Simulation summary

ωB97M-V/SMD//B3LYP-D4 gives Si–H bond cleavage by H2O in the Si(GeH3)2F–H cluster model of SiGe in aqueous solution (3 further explicit waters, in pure water, associative path) (remark: this method missed its lab check; the change with temperature is unreliable) a Gibbs energy barrier at 80 °C (largest rise from the reactants or any minimum reached first) of 88.5 kJ/mol, a log10 of the Eyring rate per bond in s⁻¹ (80 °C, in pure water) of -0.2, a Gibbs energy barrier at 160 °C (largest rise from the reactants or any minimum reached first) of 101.4 kJ/mol and a log10 of the Eyring rate per bond in s⁻¹ (160 °C, in pure water) of 0.7.